Computed values

compound, symmetry, case, method, remark, result
Ag2ZrCl6, "R-3, no. 148", -, r2SCAN+rVV10, doubtful, effective mass of electrons 1.65 m_0
Si3Te4, "R-3m, no. 166", -, optB86b-vdW, doubtful: it includes the strain energy of another functional's geometry, heat of formation 0.1 eV/atom
Sr2Pd3, "Immm, no. 71", -, DFT (PBEsol), -, lattice parameter a 4.578 Å; lattice constant b 5.526 Å; c-axis length 8.947 Å; ρ 7.256 g/cm^3; nearest-neighbor distance averaged over all atoms 2.834 Å
Mg3Nb2O8, C2/m, -3% uniaxial strain along [001], DFT-LDA, -, V/N 11 Å³ per atom
AlVO4 (aluminum orthovanadate), "F-43m, no. 216", -, hybrid DFT (HSE06), -, effective mass of electrons 3.02 m_0
AgCuCdSnSeS3, P1, -1.5% biaxial strain in the (010) plane, PET-MAD-S 1.6 (machine-learned potential), without LO-TO splitting, highest optical phonon frequency at Γ 311 cm^-1
HfGeO4 (hafnium germanate), "Cmmm, no. 65", -, DD-r2SCANH, -, computed VBM–CBM gap 4.2 eV
MgIn2GeN4, I-42m, -, DFT (PBEsol), without LO-TO splitting, highest optical phonon frequency at Γ 678 cm^-1
MoPt3, P63/mmc, -, MACE-MPA-0 (machine-learned potential), -, lowest q = 0 optical phonon frequency ν_opt (minus sign if imaginary) 54.76 cm^-1
Cr3Si-type V3Ge, -, -1% uniaxial strain parallel to [001], DFT (PBEsol), without LO-TO splitting, highest optical phonon frequency at Γ 290 cm^-1
YTi2Ga4, "I4/mmm, no. 139", -, LDA (VWN), "doubtful: the average over energy may be far from the value at the Fermi level itself, and can even change the other way", average DOS within approximately ±0.2 eV of the Fermi level 0.824 states/eV per atom
LaAlGa2O6, "R-3, no. 148", -, TM, -, heat of formation -2.6 eV/atom
Ca2BiSb2, Immm, -, DFT (r2SCAN), -, V/N 30 Å³ per atom
VTa2N3, R32, -, hybrid DFT (HSE06), -, V/N 10 Å³ per atom
GaAl2P3, "P3m1, no. 156", -0.8% uniaxial strain parallel to [0001], DD-r2SCANH, -, computed VBM–CBM gap 2.4 eV
SnSTe, "I212121, no. 24", -2% uniaxial strain parallel to [100], r2SCAN+D3(BJ)+SOC, -, strain-induced change in total energy 0.884 meV/atom; uniaxial stress (tension positive) -0.421 GPa